DFT (PBEsol) gives Mn2B2Si (Cmmm) a lowest ω_opt(Γ) (< 0 if imaginary) of 184.5 cm⁻¹.

DFT-LDA gives SrCuBi intermetallic (P-6m2) a computed bandgap of 0.0 eV.